Calculations on NH3 adsorbed on Al-terminated Al3Ta(110) with r2SCAN+rVV10//rev-vdW-DF2 (remark: the same calculation in rev-vdW-DF2 missed its lab check) yield a chemisorption or physisorption energy (negative if bound) of -0.96 eV.
With ωB97M-V//r2SCAN+rVV10, we obtain for SnCl4 adsorbed on fluorinated monoclinic HfO2(-111), with 18.3 F per nm² (coverage 0.76 per nm², intact) (remark: not checked against measurements; the surface is metastable, as it has a lower form) an E_slab+ads − E_slab − E_ads,free of -0.60 eV.
With rev-vdW-DF2//r2SCAN+rVV10, we obtain for the ClF3 adsorption complex on an amorphous SiO2 surface carrying Si-CH3 groups (4.1 groups/nm²) (adsorbed as the whole molecule, 0.69 per square nanometre) (remark: not checked against measurements; one small patch, and a learned potential made the glass; at best metastable, as a reacted form is lower in r2SCAN+rVV10) an E_slab+ads − E_slab − E_ads,free of -0.48 eV.
With r2SCAN+rVV10//rev-vdW-DF2, we obtain for the Si(CH3)3(OC(CH3)(CHC(CH3)(O))) adsorbate on the (111) surface of nickel (remark: the same calculation in rev-vdW-DF2 missed its lab check) a chemisorption or physisorption energy (negative if bound) of -2.49 eV and a formation energy ΔEf with respect to gaseous CH4, H2O, SiH4 and H2 of 3.95 eV.
Calculations on adsorbed NO on clean TiN(100) (adsorbed as the whole molecule, 0.86 per square nanometre) with r2SCAN+rVV10 (remark: this method missed its lab check) yield an E_slab+ads − E_slab − E_ads,free of -2.12 eV.
With r2SCAN+rVV10, we obtain for MoOCl4 on bare alpha-Al2O3(0001) (adsorbed as the whole molecule, 0.73 per square nanometre) (remark: not checked against measurements; partly dissociated, with a bond stretched by over 18%; a bond of the surface opens) an E_slab+ads − E_slab − E_ads,free of -2.82 eV.
Calculations on atomic H adsorbed on Ge(100)-(2×1), with one SH and one H on each dimer, and every SH on the same side of the row (at an adsorbate coverage of 0.78 per square nanometre) with r2SCAN+rVV10 (remark: not checked against measurements; a bond of the surface opens) yield an E_slab+ads − E_slab − E_ads,free of -1.53 eV and a binding energy relative to ½ H2 (negative = more stable than ½ H2) of 0.80 eV.
With RPBE//rev-vdW-DF2, we obtain for CH3 on chlorine-covered, Al-terminated θ-CuAl2(001) (Cl coverage 9.6 nm⁻²) (surface cell area 1.46 nm²) (remark: the same calculation in rev-vdW-DF2 missed its lab check on clean surfaces; the surface itself rearranges; an adsorbed state may be short-lived; the layer has a lower arrangement that the search missed; may include a further rebuilding of the surface) a chemisorption or physisorption energy (negative if bound) of -1.35 eV and an adsorption energy difference from the bare surface (positive if weaker) of 0.60 eV.
Calculations on SiH2Cl2/H/Si0.5Ge0.5(100)-(2×1) with 1 ML H, i.e. one H per surface dimer atom (adsorbed as the whole molecule, 0.82 per square nanometre) with RPA+rSE@PBEsol//r2SCAN+rVV10 (remark: not checked against measurements; one random arrangement of the alloy) yield an E_slab+ads − E_slab − E_ads,free of -0.31 eV.
Calculations on EtCOOH adsorbed on Ru(0001), with a quarter layer of O in hcp hollows (2×2) (adsorbed as the whole molecule, 0.99 per square nanometre) with rev-vdW-DF2 (remark: not checked against measurements) yield an E_slab+ads − E_slab − E_ads,free of -1.26 eV.
With HSE06-D3//r2SCAN+rVV10, we obtain for HF on clean β-Si3N4(10-10) (adsorbed as the whole molecule, 0.76 per square nanometre) (remark: not checked against measurements; at best metastable, as a reacted form is lower in r2SCAN+rVV10) an E_slab+ads − E_slab − E_ads,free of -0.63 eV.
With RPBE//rev-vdW-DF2, we obtain for MoF4 adsorbed on the Mo/N-terminated (001) surface of β-Mo2N (remark: the same calculation in rev-vdW-DF2 missed its lab check) a chemisorption or physisorption energy (negative if bound) of -3.66 eV and an E_f [reference phases: Mo(s), HF(g), H2(g)] of -3.69 eV.
Calculations on SiH2(NMe2)2 adsorbed on bare W(110) (coverage 0.88 per nm², intact) with vdW-DF2 (remark: the same calculation in r2SCAN+rVV10 missed its lab check) yield an E_slab+ads − E_slab − E_ads,free of -2.07 eV.
With r2SCAN+rVV10, we obtain for HNEtMe adsorbed on bare C54-TiSi2(001) (coverage 0.64 per nm², intact) (remark: not checked against measurements; the thin slab distorts; the surface is metastable, as it has a lower form) an E_slab+ads − E_slab − E_ads,free of -1.45 eV.
Calculations on AlH2(Me-amd) on Ir(111) (Me-amd: N,N'-dimethylacetamidinate) with rev-vdW-DF2 (remark: this method missed its lab check; a bond is so stretched that an adsorbate may be little more than its pieces) yield a chemisorption or physisorption energy (negative if bound) of -4.16 eV and a formation energy taking Al(s), CH4(g), NH3(g) and H2(g) as the reference states of -0.06 eV.
Calculations on SiH3(NiPr2) on 4H-polytype SiC(0001) whose top Si atoms each carry one OH (adsorbed as the whole molecule, 1.02 per square nanometre) with RPBE-D3//r2SCAN+rVV10 (remark: not checked against measurements; an idealized termination) yield an E_slab+ads − E_slab − E_ads,free of -0.51 eV.